Computed values

DFT-LDA gives tetragonal AgAuIn4 in I422, No. 97 an AgIn2–AuIn2 mixing energy (I4/mcm endmembers as reference) of -6.300 meV per atom.